Computed values

| Compound | Space group | Case | Functional | Remark | Bulk modulus [GPa] |
|---|---|---|---|---|---|
| In<sub>2</sub>AsPO<sub>6</sub> | R3m, No. 160 | - | MACE-MPA-0+D3(BJ) (machine-learned potential) | - | 79 |
| Al<sub>4</sub>Pd<sub>5</sub>Lu | P4/mmm, No. 123 | - | PET-OMat-S (machine-learned potential) | - | 132 |
| PdMn<sub>2</sub>Cr | Fm-3m, No. 225 | - | r²SCAN | doubtful: the cell is unstable against strain in DFT | 112 |
| VNiSi | Pnma | - | SevenNet-l3i5 (machine-learned potential) | - | 197 |
| La4PdPtAl2 | Pmm2 | - | PET-OMat-S (machine-learned potential) | - | 55 |
| In<sub>2</sub>ZnCu<sub>2</sub>Se<sub>5</sub> | Cm, No. 8 | on the lattice of Cu2CdIn2Se5 | MACE-MPA-0+D3(BJ) (machine-learned potential) | - | 47 |
| Pt4CuAl3 | P2/m | on the lattice of Ag4CuAl3 | r²SCAN | - | 107 |
| MnNi<sub>3</sub>La<sub>2</sub>Ge<sub>4</sub> | P-4m2, No. 115 | - | GGA-PBEsol | - | 115 |
| ordered BaMg<sub>0.75</sub>Zn<sub>0.25</sub> | P4/mmm, No. 123 | - | PET-OMAD-S (machine-learned potential) | - | 18 |
| C<sub>4</sub>H<sub>12</sub>Br<sub>4</sub>FeAs | F-43m, No. 216 | - | SevenNet-l3i5+D3(BJ) (machine-learned potential) | - | 12 |
| In3S4 | C2/m | - | PET-OMat-S (machine-learned potential) | - | 42 |
| Cd<sub>2</sub>GeS<sub>4</sub> | I-42m, No. 121 | - | MACE-MPA-0 (machine-learned potential) | - | 30 |
| RhTlCs<sub>2</sub>Cl<sub>6</sub> | Fm-3m, No. 225 | - | HSE | - | 20 |
| WRuCoAl | Pmmm | - | PET-OMat-S (machine-learned potential) | - | 230 |
| AlCu<sub>3</sub>Co | I4mm, No. 107 | - | EAM (force field) | doubtful: the cell is unstable against strain in DFT | 110 |
| ScInSe2 | P-3m1 | - | r²SCAN | - | 44 |
| NbSn3SSe7 | P3m1 | - | r2SCAN+D3(BJ) | - | 35 |
| MgCd<sub>3</sub>SSe<sub>3</sub> | P3m1, No. 156 | - | GGA-PBEsol | - | 53 |
| Rh<sub>8</sub>Ge | I4/mmm, No. 139 | - | GGA-PBEsol | - | 275 |
| In<sub>3</sub>PAsSb | Pm, No. 6 | - | PET-MAD-S 1.6+D3(BJ) (machine-learned potential) | - | 55 |
| Pt<sub>3</sub>BaB | P4mm, No. 99 | - | PET-OMat-S (machine-learned potential) | - | 133 |
| Sn<sub>3</sub>SbO<sub>4</sub>F<sub>3</sub> | R3, No. 146 | - | SevenNet-l3i5 (machine-learned potential) | - | 12 |
| Al<sub>2</sub>Ir<sub>2</sub>FeMnZr<sub>2</sub> | P-4m2, No. 115 | - | GGA-PBEsol | - | 201 |
| PdPtFe<sub>2</sub> | Pmmm, No. 47 | - | PET-OMat-S (machine-learned potential) | - | 43 |
| SrSbO<sub>3</sub> | C2/m, No. 12 | - | GGA-PBEsol | - | 137 |
| In<sub>2</sub>Ba<sub>3</sub>O<sub>5</sub>Se | P4/mmm, No. 123 | - | r²SCAN | - | 81 |
| HgZnAg<sub>2</sub>Pd<sub>4</sub> | P4/mmm, No. 123 | - | GGA-PBEsol | - | 154 |
| GaVS4 | Pnc2 | - | GGA-PBEsol | - | 89 |
| NiZr<sub>6</sub>Se<sub>2</sub> | P-62m, No. 189 | - | SevenNet-l3i5 (machine-learned potential) | - | 98 |
| manganese germanium nitride (MnGeN<sub>2</sub>) | P6<sub>3</sub>/mmc, No. 194 | - | r²SCAN | - | 192 |
| SrIrFe | Imma | - | SevenNet-0 (machine-learned potential) | - | 74 |
| CoW<sub>4</sub>P | P4/mcc, No. 124 | - | PET-OMat-S (machine-learned potential) | - | 278 |